Simulation summary

reaction Ir(cod)(Cp)* → Ir(cyclo[CH2CH2CHCHCH2CHCHCH])(Cp)* + H* on Ir(100), cod: 1,5-cyclooctadiene by harmonic transition-state theory on optB88-vdW//rev-vdW-DF2 (remark: the same calculation in rev-vdW-DF2 missed its lab check on barriers; an adsorbate's ring lies on the surface, and has nearly left its metal) => log10 of the backward rate constant in site⁻¹ s⁻¹ at 300 °C and unit coverages -19.8
surface reaction between Al(CH3)3F* and PtF5* giving Al(CH3)2F* and Pt(CH3)F5* on platinum (111) by harmonic transition-state theory on RPBE//rev-vdW-DF2 (remark: a bond is so stretched that an adsorbate may be little more than its pieces; only an estimate, as no saddle converged) => log10 of the backward rate constant in site⁻¹ s⁻¹ at 300 °C and unit coverages -5.8
SiH3Cl* dissociating to SiH3* + Cl* on Co/Si-terminated CoSi(100) at 3.2 Me-amd/nm², 1.56 nm² cell, Me-amd: N,N'-dimethylacetamidinate by harmonic transition-state theory on optB88-vdW//rev-vdW-DF2 (remark: the same calculation in rev-vdW-DF2 missed its lab check on clean surfaces' barriers; the layer rearranges into a lower form than its reference; the layer has a lower arrangement that the search missed) => log10 of the backward rate constant in site⁻¹ s⁻¹ at 300 °C and unit coverages 0.2
conversion of cyclo[C(CH3)(NCH3)N(CH3)Si]* into SiN(C(CH3)(NCH3))(CH3)* on nickel(111) by harmonic transition-state theory on rev-vdW-DF2 (remark: this method missed its lab check on barriers; the saddle has no imaginary mode on a rigid slab) => log10 kr (s⁻¹) for the reverse reaction at 300 °C 7.4
Si3H8(a) → SiH3SiH2SiH2(a) + H(a) on Si-terminated Mo3Si(110) predosed to a coverage of 7.4 Br atoms/nm², A = 1.35 nm² by harmonic transition-state theory on rev-vdW-DF2 (remark: this method missed its lab check on clean surfaces' barriers; the layer rearranges into a higher form than its reference, and a lower one may exist; only an estimate, as no saddle converged) => log10 of the backward rate constant in site⁻¹ s⁻¹ at 300 °C and unit coverages 5.6, common logarithm of the reaction probability per surface collision from the gas phase at 300 °C, layer blocking not included -11.4
the reaction H2O2* → OOH* + H* on Mo(110) precovered with 10.7 O per nm², 1.12 nm² cell by harmonic transition-state theory on r²SCAN+rVV10//rev-vdW-DF2 (remark: the same calculation in rev-vdW-DF2 missed its lab check on clean surfaces' barriers; the layer rearranges into a lower form than its reference; a bond is so stretched that an adsorbate may be little more than its pieces; a pose with a barely broken bond is lower; includes a transfer of charge that depends on the cell, and is probably overstated; an adsorbed state may be short-lived; the layer has a lower arrangement that the search missed; only an estimate, as no saddle converged) => log10 of the backward rate constant in site⁻¹ s⁻¹ at 300 °C and unit coverages -5.8
elementary step Ti(C6H6)2* → Ti(C6H6)* + C6H6* over the Si termination of C49-TiSi2(021) indexed with a < c < b by harmonic transition-state theory on RPBE//rev-vdW-DF2 (remark: the path may rise further; only an estimate, as no saddle converged) => log10 of the backward rate constant in site⁻¹ s⁻¹ at 300 °C and unit coverages -7.8, log10 of the probability of reaction per surface impingement from the gas at 300 °C -8.9
step HCOOH* → COOH* + H* on DMBD-precovered Ru(10-15) (1.2 DMBD/nm²), 1.69 nm² cell, dmbd: 2,3-dimethylbutadiene by harmonic transition-state theory on optB88-vdW//rev-vdW-DF2 (remark: the same calculation in rev-vdW-DF2 missed its lab check on clean surfaces' barriers) => log10 of the backward rate constant in site⁻¹ s⁻¹ at 300 °C and unit coverages 2.7
TaCl dissociation (TaCl* → Ta* + Cl*) on TaSi2(10-12), Si terminated, at an Si precoverage of 15.7 per nm², A = 1.53 nm² by harmonic transition-state theory on rev-vdW-DF2 (remark: this method missed its lab check on clean surfaces' barriers; the surface itself rearranges; the layer rearranges into a lower form than its reference; an adsorbed state may be short-lived; the layer has a lower arrangement that the search missed; the layer rearranges into a higher form than its reference, and a lower one may exist; the layer is metastable; only an estimate, as no saddle converged) => log10 of the backward rate constant in site⁻¹ s⁻¹ at 300 °C and unit coverages 11.6
the reaction SiH2I* → SiH2* + I* on Si-terminated ZrSi2(021) (axes c < a < b) by harmonic transition-state theory on RPBE//rev-vdW-DF2 => log10 of the backward rate constant in site⁻¹ s⁻¹ at 300 °C and unit coverages 4.3
reaction Rh(EtCp)(cod)* → Rh(cyclo[CCH2CH2CHCHCH2CH2CH])(EtCp)* + H* on Rh(100), cod: 1,5-cyclooctadiene by harmonic transition-state theory on optB88-vdW//rev-vdW-DF2 (remark: the same calculation in rev-vdW-DF2 missed its lab check on barriers; an adsorbate's ring lies on the surface, and has nearly left its metal; the path may rise further; only an estimate, as no saddle converged; further bonds break past the saddle) => log10 of the backward rate constant in site⁻¹ s⁻¹ at 300 °C and unit coverages -7.4
the reaction SiBr2* → SiBr* + Br* on Si-terminated NbSi2(10-12) precovered with 15.6 Si per nm², 1.53 nm² cell by harmonic transition-state theory on rev-vdW-DF2 (remark: this method missed its lab check on clean surfaces' barriers; the surface itself rearranges; the layer rearranges into a lower form than its reference; an adsorbed state may be short-lived; the layer has a lower arrangement that the search missed; the layer is metastable) => log10 of the backward rate constant in site⁻¹ s⁻¹ at 300 °C and unit coverages 7.5
surface reaction CH2(ads) → CH(ads) + H(ads) on Al/Rh-terminated RhAl(110) initially covered with Al(CH3) at 5.9 per nm², A = 1.01 nm² by harmonic transition-state theory on RPBE//rev-vdW-DF2 (remark: an adsorbed state may be short-lived; the surface itself rearranges; only an estimate, as no saddle converged) => log10 of the backward rate constant in site⁻¹ s⁻¹ at 300 °C and unit coverages 5.0
the reaction CuH* + H* → Cu* + H2* on Al/Cu-terminated η2-CuAl(001) (axes b < c < a) by harmonic transition-state theory on RPBE//rev-vdW-DF2 (remark: the saddle is only one stage's, and another may be higher; DFT didn't follow the whole path) => log10 of the backward rate constant in site⁻¹ s⁻¹ at 300 °C and unit coverages 9.8
AlH(CH3)2* → AlH(CH3)* + CH3* on Cl-precovered, Al-terminated Al3Ti(110) (10.0 Cl/nm²), A = 1.4 nm² by harmonic transition-state theory on RPBE//rev-vdW-DF2 (remark: the surface itself rearranges; the layer rearranges into a lower form than its reference; an adsorbed state may be short-lived; the layer has a lower arrangement that the search missed; may include a further rebuilding of the surface; only an estimate, as no saddle converged) => log10 of the backward rate constant in site⁻¹ s⁻¹ at 300 °C and unit coverages 7.5
the reaction SiH2I2* → SiHI2* + H* on Ni-terminated δ-Ni2Si(100) (axes b < a < c) precovered with 5.7 I per nm², 1.05 nm² cell by harmonic transition-state theory on RPBE//rev-vdW-DF2 => log10 of the backward rate constant in site⁻¹ s⁻¹ at 300 °C and unit coverages 9.3, common logarithm of the reaction probability per surface collision from the gas phase at 300 °C, layer blocking not included -14.0
splitting of surface-bound Si3H8 into adsorbed SiH3SiH2SiH2 and one hydrogen adatom on the silicon-terminated (112) face of tetragonal WSi2 precovered with 18.5 tungsten atoms per square nanometer, A = 1.24 nm² by harmonic transition-state theory on rev-vdW-DF2 (remark: this method missed its lab check on clean surfaces' barriers; an adsorbate has partly split; an adsorbed state may be short-lived; the layer is metastable; no saddle, as the path falls straight to the products; may be too fast, as any rise to the separated fragments isn't counted; a reactant or product has no intact minimum; further bonds break past the saddle) => log10 of the backward rate constant in site⁻¹ s⁻¹ at 300 °C and unit coverages 11.3
SiHCl3* → SiHCl2* + Cl* on Si-terminated RhSi(011) (MnP type, b < a < c) with 20.2 Rh nm⁻² preadsorbed, A = 1.58 nm² by harmonic transition-state theory on rev-vdW-DF2 (remark: this method missed its lab check on clean surfaces' barriers; the saddle is mainly another motion than the bond's breaking) => log10 of the backward rate constant in site⁻¹ s⁻¹ at 300 °C and unit coverages -12.4, log10 of the probability of reaction per surface impingement from the gas at 300 °C 0.0
the reaction CNH* → NH* + C* on Si/Ti-terminated Ti5Si3(0001) by harmonic transition-state theory on rev-vdW-DF2 (remark: this method missed its lab check on barriers; the program warned about an electronic state; an adsorbed atom has sunk below the surface; no saddle was found on the path) => log10 of the backward rate constant in site⁻¹ s⁻¹ at 300 °C and unit coverages -16.1
reaction Co(tmeda)Cl2* → Co(CH3N(CH3)CH2CHN(CH3)CH3)Cl2* + H* on Si-terminated CoSi2(111), tmeda: tetramethylethylenediamine by harmonic transition-state theory on RPBE//rev-vdW-DF2 (remark: a bond is so stretched that an adsorbate may be little more than its pieces; the barrier may be far too high, as the path may not begin at the reactant's lowest pose; only an estimate, as no saddle converged) => log10 of the backward rate constant in site⁻¹ s⁻¹ at 300 °C and unit coverages 5.6
AlH(CH3)2* → AlH(CH3)* + CH3* step on a mixed Al/Ir-terminated IrAl(110) slab carrying 7.8 co-adsorbed Cl per nm², A = 1.02 nm² by harmonic transition-state theory on rev-vdW-DF2 (remark: this method missed its lab check on clean surfaces' barriers; the layer rearranges into a higher form than its reference, and a lower one may exist; the saddle has no imaginary mode on a rigid slab; the surface itself rearranges; the barrier may be too low, as DFT didn't follow the whole path) => log10 of the backward rate constant in site⁻¹ s⁻¹ at 300 °C and unit coverages 4.2
the reaction Cu(dmap)2* → Cu(dmap)* + dmap* on Al-terminated θ-CuAl2(001) precovered with 10.9 O per nm², 1.83 nm² cell, dmap: 1-dimethylamino-2-propoxide by harmonic transition-state theory on RPBE//rev-vdW-DF2 (remark: the surface itself rearranges; the layer rearranges into a lower form than its reference; the layer has a lower arrangement that the search missed; the layer rearranges into a higher form than its reference, and a lower one may exist) => log10 of the backward rate constant in site⁻¹ s⁻¹ at 300 °C and unit coverages -13.8
bond scission Si3H8* → SiH3SiH2SiH2* + H* on Ru/Si-terminated CsCl-structure RuSi(110) bearing 3.1 coadsorbed PF3 per nm², A = 0.97 nm² by harmonic transition-state theory on r²SCAN+rVV10//rev-vdW-DF2 (remark: the same calculation in rev-vdW-DF2 missed its lab check on clean surfaces' barriers; an adsorbate has partly split) => log10 of the backward rate constant in site⁻¹ s⁻¹ at 300 °C and unit coverages 9.6
splitting of surface-bound SiH3CH3 into adsorbed SiH2CH3 and one hydrogen adatom on the silicon-terminated (112) face of tetragonal MoSi2 precovered with 5.6 iodine atoms per square nanometer, A = 1.24 nm² by harmonic transition-state theory on RPBE//rev-vdW-DF2 (remark: the layer rearranges into a higher form than its reference, and a lower one may exist; the surface itself rearranges; the barrier may be far too high, as the path may not begin at the reactant's lowest pose; the search may have missed a lower arrangement of the layer) => log10 of the backward rate constant in site⁻¹ s⁻¹ at 300 °C and unit coverages 6.1